According to LAK on r²SCAN geometries, a Zn atom (bonded to 4 O; 3.66 Å from the defect) at interstitial H (charge -1; as a hydroxyl; nearest metals Ga at 2.6 Å, Ga at 2.6 Å, Zn at 3.1 Å, Zn at 3.1 Å and Zn at 3.2 Å) in amorphous InGaZnO4 quenched at 3 K/ps (remark: such values missed their lab check; a learned potential made the glass; metals trap two of the electrons, and in HSE06 such forms are almost never as stable as charge +1; includes a lasting rearrangement of the glass) has a ⁶⁷Zn quadrupolar coupling constant C_Q of 9.1 MHz.